Simulation summary

At the r2SCAN and r2SCAN+rVV10 level, fluorite-type BaCl₂ shows a static dielectric constant of 7. Measurements on BaCl2 (Pnma) find a static permittivity of 9.81 (298 K).

According to HSE06 + spin-orbit coupling, p-type conduction in monoclinic CoP₂ (space group P2₁/c) has a highest power factor over relaxation time (300 K) of 19 ×10¹⁰ W/(m K² s), a highest power factor over relaxation time (600 K) of 57 ×10¹⁰ W/(m K² s) and a highest power factor over relaxation time (900 K) of 91 ×10¹⁰ W/(m K² s).